DFT-r2SCAN predicts that Ga2 N3 Sc1 (Imm2, #44) has a formation energy of -1.0 eV atom⁻¹.